DFT results

[DFT-HSE06] bismuth indate (space group Pna2_1, #33), biaxial ε∥ = +1%, (010) plane (remark: doubtful: two programs disagree under PBEsol): largest Bi–ligand distance in the first coordination shell = 3.000 Å